{"compound": "ordered Mg0.5Cd0.5O", "space_group": "R-3m", "method": "B3LYP", "calculated band gap [eV]": 3.35}
{"compound": "BaClBr", "space_group": "Pnma", "method": "DD-r2SCANH", "calculated band gap [eV]": 7.66}
{"compound": "SrLuCuS3", "space_group": "Cmcm", "method": "HSE03", "calculated band gap [eV]": 2.12}
{"compound": "rhombohedral indium monoselenide", "method": "LDA (VWN)", "calculated band gap [eV]": 0.25, "experiment": "band gap = 1.25 eV (γ, single crystal, 298 K, PL peak energy, exfoliated multilayer flake about 20 nm thick, photoluminescence)"}
{"compound": "MoHgInF6", "space_group": "P312", "system": "with the lattice vectors of MoZnInF6", "method": "HSE", "calculated band gap [eV]": 1.74}
{"compound": "B3As2Sb", "space_group": "Imm2", "system": "-2.4% biaxial strain in the (010) plane", "method": "r2SCANh", "calculated band gap [eV]": 1.08}
{"compound": "SrPb2Bi", "space_group": "P4/mmm", "system": "under biaxial strain of +1.6% in the (110) plane, other dimensions fixed", "method": "OFR2", "calculated band gap [eV]": 0.00}
{"compound": "In2AlP2As", "space_group": "Cm", "system": "2 GPa", "method": "r²SCAN", "calculated band gap [eV]": 1.46}